According to r2SCAN meta-GGA, ordered TaMo₁.₅W₀.₅ [No. 65] has a mean distance from Mo to its 8 nearest neighbours of 2.769 Å.